- monoclinic Zn3SSe2(010) (space group Cc), 17.6 Å film: PBEsol conduction band minimum below the vacuum level 3.99 eV
- tetragonal MgIn2Ga2 (space group P4/mbm): HSE06 theoretical band gap 0.00 eV
- tetragonal Ga2SnTe (space group I-42d): HSE06 (remark: doubtful: it includes the strain energy of another functional's geometry) ΔEf -0.20 eV/atom
- hexagonal BeZn2STe2(10-10) (space group P63mc), 3.5 Å film: HSE12+SOC theoretical band gap 3.23 eV
- orthorhombic GeSi2 (space group Amm2), neutral missing Si atom (site 4 of 4), 36-atom cell: r2SCAN average outward displacement of the defect's nearest neighbors -0.145 angstrom, largest displacement of a host atom 0.465 angstrom
- monoclinic BaSrGeSe4 (space group P21/m), substitutional As impurity at the Se site (site 2 of 3), 1 in 16: HSE06 a 7.117 angstrom, b 7.095 angstrom, lattice parameter c 8.871 angstrom, average nearest-neighbor distance at the doped site 2.391 angstrom, volume change per atom 0.056 %
- trigonal RbMgIrCl6 (space group P312), neutral Mg self-interstitial, 27-atom cell: optPBE-vdW theoretical max. energy gap near EF 1.276 eV, theoretical HOMO-LUMO gap 1.276 eV
- tetragonal Ca2MgZn4Ge3 (space group P-4m2): BEEF-vdW near-Fermi-level density of states (DOS, window half-width ≈ 0.4 eV) 0.215 states/eV per atom